DFT results

## zinc-blende AlAs (F-43m), Au migration by the interstitial mechanism, path: the lowest for long-range travel, charge +1
DFT (PBEsol) results
remark: not checked against measurements
migration barrier: 0.12 eV

## AlTi2C (P6_3/mmc, no. 194), vacancy-mediated sodium diffusion, substituting for Al, as a complex with a vacant Al site
DFT (r2SCAN) results
remark: not checked against measurements; a structure wasn't relaxed in its final electronic state; activation energies built on it missed their lab check
migration barrier (within the (001) plane): 0.85 eV
top of the highest hop in which the guest moves (above the lowest guest-vacancy pair): 0.39 eV

## diffusion of the pair of substitutional Mo and a vacancy on Al sites in bulk θ-CuAl2
RPBE results
remark: not checked against measurements
migration barrier: 1.21 eV

## diffusion of the pair of substitutional Mn and a vacancy on Al sites along the Σ5 (210)[001] symmetric tilt grain boundary in L12 Al3Sc
DFT (PBEsol) results
remark: not checked against measurements
migration barrier (along [001]): 0.94 eV
migration barrier (along [1-20]): 1.67 eV
migration barrier in the easiest direction minus the bulk's: -0.26 eV
migration barrier in the easiest direction minus the bulk's, plus the segregation energy: -1.85 eV

## tungsten silicide (I4/mmm, no. 139), interstitial germanium (Ge_i) diffusion
DFT (r2SCAN) results
remark: not checked against measurements
migration barrier (within the (001) plane): 2.53 eV
migration barrier (in all three dimensions): 2.99 eV

## moly disilicide (I4/mmm, no. 139), complex of one Mo atom on an Si site and one Si vacancy
RPBE results
remark: the same calculation in r2SCAN missed its lab check on diffusion in compounds; uses lower magnetic states in which it wasn't relaxed
migration barrier (in the basal plane): 1.18 eV

## wolfram (Pm-3n, no. 223), vacancy-mediated palladium diffusion, substituting for W, as a complex with a vacant W site
DFT (r2SCAN) results
remark: not checked against measurements
migration barrier (in all three dimensions): 3.35 eV
top of the highest hop in which the guest moves (above the lowest guest-vacancy pair): 2.51 eV
solute-vacancy binding energy (positive if they attract): 0.35 eV

## diffusion of the interstitial H along the coincidence interface of Al3Sc(111) with two sheets of graphene, graphene strained by 1.8% and 1.8% to fit a 3:16 surface-cell match at 30° rotation
r2SCAN+rVV10 results
remark: the same calculation in r2SCAN missed its lab check; an idealized interface
migration barrier (along [10-1]): 0.95 eV
migration barrier (along [-12-1]): 0.95 eV
migration barrier in the easiest direction minus the bulk's: 0.79 eV
migration barrier in the easiest direction minus the bulk's, plus the segregation energy: -0.44 eV

## Nb4N3 (I4/mmm, no. 139), vacancy-mediated germanium diffusion, substituting for Nb, as a complex with a vacant Nb site
optB86b-vdW on r2SCAN geometries results
remark: not checked against measurements; activation energies built on it missed their lab check
migration barrier (within the (001) plane): 3.37 eV
upper bound on the migration barrier (in all three dimensions): 3.92 eV
top of the highest hop in which the guest moves (above the lowest guest-vacancy pair): 2.22 eV

## vanadium(III) nitride (P-6m2, no. 187), vacancy-mediated titanium diffusion, substituting for V, as a complex with a vacant V site
DFT (r2SCAN) results
remark: not checked against measurements; activation energies built on it missed their lab check
migration barrier (within the (001) plane): 2.49 eV
upper bound on the migration barrier (in all three dimensions): 2.73 eV
top of the highest hop in which the guest moves (above the lowest guest-vacancy pair): 2.04 eV

## AlOs (Pm-3m, no. 221), vacancy-mediated copper diffusion, substituting for Al, as a complex with a vacant Al site
DFT (r2SCAN) results
remark: not checked against measurements; an upper bound; a lower path may be missing; activation energies built on it missed their lab check
migration barrier (in all three dimensions): 3.44 eV
top of the highest hop in which the guest moves (above the lowest guest-vacancy pair): 1.33 eV

## Al3Ni2 (P-3m1, no. 164), vacancy-mediated vanadium diffusion, substituting for Al, as a complex with a vacant Al site
optB86b-vdW on r2SCAN geometries results
remark: not checked against measurements; an upper bound; activation energies built on it missed their lab check
migration barrier (within the (001) plane): 0.74 eV
upper bound on the migration barrier (in all three dimensions): 0.94 eV
top of the highest hop in which the guest moves (above the lowest guest-vacancy pair): 0.74 eV

## cubic BAs (F-43m), Ti migration by the interstitial mechanism, path: the lowest for long-range travel, charge +1
DFT (r2SCAN) results
remark: a change of spin could lower the barrier; not checked against measurements
migration barrier: 3.33 eV
migration volume (positive if pressure raises the barrier): 6.7 Å³
slope of the migration barrier with tensile biaxial strain in the (001) plane (minimum over orientations): -99 meV/%
slope of the migration barrier with tensile biaxial strain in the (001) plane (maximum over orientations): -72 meV/%
slope of the migration barrier with tensile strain under uniaxial stress along [110] (minimum over orientations): -123 meV/%
slope of the migration barrier with tensile strain under uniaxial stress along [110] (maximum over orientations): 52 meV/%

## AlTi2N (P6_3/mmc, no. 194), interstitial magnesium (Mg_i) diffusion
PBEsol on r2SCAN geometries results
remark: not checked against measurements; a structure wasn't relaxed in its final electronic state
migration barrier (within the (001) plane): 0.32 eV
upper bound on the migration barrier (in all three dimensions): 7.44 eV
solution energy at the highest saddle (against bulk Mg): 3.65 eV

## AlIr (Pm-3m, no. 221), vacancy-mediated copper diffusion, substituting for Ir, as a complex with a vacant Ir site
RPBE on r2SCAN geometries results
remark: not checked against measurements; an upper bound; activation energies built on it missed their lab check
migration barrier (in all three dimensions): 4.12 eV
top of the highest hop in which the guest moves (above the lowest guest-vacancy pair): 1.60 eV

## diffusion of the O interstitial or interstitialcy along the (11-21) twin boundary in WC-type TaN
DFT (r2SCAN) results
remark: not checked against measurements
migration barrier (along [1-100]): 3.10 eV
migration barrier (along [11-2-6]): 3.10 eV
migration barrier in the easiest direction minus the bulk's: -1.15 eV
migration barrier in the easiest direction minus the bulk's, plus the segregation energy: -2.39 eV

## TiC (Fm-3m), Os migration by the vacancy mechanism, on C's site, paired with a vacancy of C
optB86b-vdW on r2SCAN geometries results
remark: not checked against measurements; an upper bound; activation energies built on it missed their lab check
migration barrier (in all three dimensions): 1.90 eV
top of the highest hop in which the guest moves (above the lowest guest-vacancy pair): 0.80 eV

## titanium disilicide (Fddd, no. 70), interstitial iridium (Ir_i) diffusion, lattice constants ordered as a < b < c
optB86b-vdW on r2SCAN geometries results
remark: not checked against measurements
migration barrier (in all three dimensions): 1.14 eV
solution energy at the highest saddle (against bulk Ir): 2.84 eV

## hafnium(IV) carbide (Fm-3m, no. 225), interstitial iridium (Ir_i) diffusion
optB86b-vdW on r2SCAN geometries results
remark: not checked against measurements
migration barrier (in all three dimensions): 1.81 eV
solution energy at the highest saddle (against bulk Ir): 9.84 eV
energy of the true interstitial above the lowest form, where it takes a host atom's site: 0.97 eV
migration barrier as a true interstitial, never resting on a host atom's site: 0.84 eV

## diffusion of the Al self-interstitial in bulk corundum Al2O3, charge state q = +3
DFT (PBEsol) results
remark: the same calculation in r2SCAN missed its lab check; no finite-size charge correction
migration barrier: 1.35 eV

## Ta4N3 (I4/mmm, no. 139), interstitial niobium (Nb_i) diffusion, NaCl-derived structure with ordered structural vacancies
DFT (r2SCAN) results
remark: not checked against measurements; the ideal crystal is unstable in this method
migration barrier (within the (001) plane): 2.07 eV
migration barrier (in all three dimensions): 2.71 eV
solution energy at the highest saddle (against bulk Nb): 11.01 eV

## platinum dialuminide (Fm-3m, no. 225), vacancy-mediated chromium diffusion, substituting for Al, as a complex with a vacant Al site
DFT (r2SCAN) results
remark: not checked against measurements; activation energies built on it missed their lab check
migration barrier (in all three dimensions): 1.01 eV
top of the highest hop in which the guest moves (above the lowest guest-vacancy pair): 0.75 eV

## anatase titanium(IV) oxide (I4_1/amd, no. 141), interstitial ruthenium (Ru_i) diffusion, path: the lowest for long-range travel, charge +2
DFT (r2SCAN) results
remark: not checked against measurements
migration barrier: 1.59 eV
migration volume (positive if pressure raises the barrier): 0.3 Å³
slope of the migration barrier with tensile biaxial strain in the (001) plane: -41 meV/%
slope of the migration barrier with tensile strain under uniaxial stress along [100] (minimum over orientations): -76 meV/%
slope of the migration barrier with tensile strain under uniaxial stress along [100] (maximum over orientations): 42 meV/%

## titanium (P6_3/mmc, no. 194), vacancy-mediated antimony diffusion, substituting for Ti, as a complex with a vacant Ti site
optB86b-vdW on r2SCAN geometries results
remark: not checked against measurements
migration barrier (within the (001) plane): 0.65 eV
upper bound on the migration barrier (in all three dimensions): 0.95 eV
top of the highest hop in which the guest moves (above the lowest guest-vacancy pair): 0.65 eV
solute-vacancy binding energy (positive if they attract): 0.27 eV

## cobalt disilicide (Fm-3m, no. 225), vacancy-mediated zinc diffusion, substituting for Si, as a complex with a vacant Si site
PBEsol on r2SCAN geometries results
remark: not checked against measurements; a structure wasn't relaxed in its final electronic state; an upper bound; activation energies built on it missed their lab check
migration barrier (in all three dimensions): 1.43 eV
top of the highest hop in which the guest moves (above the lowest guest-vacancy pair): 0.93 eV

## diffusion of the interstitial C along the Σ3 (111)[1-10] symmetric tilt grain boundary in fluorite NiSi2
RPBE results
remark: not checked against measurements; some host atoms leave their sites in the lowest form
migration barrier (along [1-10]): 0.67 eV
migration barrier (along [11-2]): 0.67 eV
migration barrier in the easiest direction minus the bulk's: 0.22 eV
migration barrier in the easiest direction minus the bulk's, plus the segregation energy: -1.00 eV

## AlTa2C (P6_3/mmc, no. 194), vacancy-mediated silicon diffusion, substituting for Al, as a complex with a vacant Al site
DFT (r2SCAN) results
remark: not checked against measurements; activation energies built on it missed their lab check
migration barrier (within the (001) plane): 0.74 eV
top of the highest hop in which the guest moves (above the lowest guest-vacancy pair): 0.46 eV

## Si2N2O (Cmc21), Pd migration by the interstitial mechanism, path: the lowest for long-range travel along one line, charge 0
hybrid DFT (HSE06) results
remark: not checked against measurements
migration barrier: 0.42 eV
migration volume (positive if pressure raises the barrier): 4.2 Å³
slope of the migration barrier with tensile biaxial strain in the (001) plane: -98 meV/%
slope of the migration barrier with tensile strain under uniaxial stress along [100]: -14 meV/%

## hexagonal germanium(IV) oxide, interstitial aluminum (Al_i) diffusion, path: the lowest for long-range travel, charge +1
hybrid DFT (HSE06) results
remark: not checked against measurements
migration barrier: 2.97 eV
migration volume (positive if pressure raises the barrier): -32.6 Å³
slope of the migration barrier with tensile biaxial strain in the (001) plane: 122 meV/%
slope of the migration barrier with tensile strain under uniaxial stress along [100] (minimum over orientations): 16 meV/%
slope of the migration barrier with tensile strain under uniaxial stress along [100] (maximum over orientations): 76 meV/%

## rhombohedral lanthanum aluminium oxide, interstitial phosphorus (P_i) diffusion, path: the lowest for long-range travel, charge -1
hybrid DFT (HSE06) results
remark: depends on the cell's size; not checked against measurements
migration barrier: 1.23 eV

## diffusion of the pair of substitutional S and a vacancy on Ru sites along the Σ3 (112)[1-10] symmetric tilt grain boundary in CsCl-type RuAl
DFT (r2SCAN) results
remark: not checked against measurements; the defect's lowest form includes an antisite, and might come apart; a path might leave an antisite behind
migration barrier (along [1-10]): 2.41 eV
migration barrier (along [11-1]): 2.70 eV
migration barrier in the easiest direction minus the bulk's: 0.24 eV
migration barrier in the easiest direction minus the bulk's, plus the segregation energy: -0.43 eV

## diffusion of the pair of substitutional As and a vacancy on Si sites in bulk MnP-type NiSi
DFT (PBEsol) results
remark: not checked against measurements
migration barrier: 1.58 eV